Computed values

[HSE (33% exact exchange) defect energies in mass action] SnS, doped with 10^19.6 cm⁻³ Na, grown at 500 °C with anion share 1 and 10^−4 bar of hydrogen, annealed at 350 °C (remark: hydrogen from H2 or its compound with the anion, whichever gives it the lower chemical potential; in holes, at the solubility limit): log₁₀(doping limit/cm⁻³) = 19.78
[PBE] CsCaPd₄As₄ (space group P4/mmm): net magnetic moment μ = 0.00 μB/atom
[PBE] BaAuSi (space group P6₃/mmc): calculated Eg = 0.00 eV
[r²SCAN] ScMg₂ (space group P3̄m1), Hᵢ: H binding energy (one added atom) = 1.04 eV, effective volume of one added hydrogen atom = 3.3 Å3, change in total cell magnetisation on addition of one hydrogen atom = -1.28 Bohr magnetons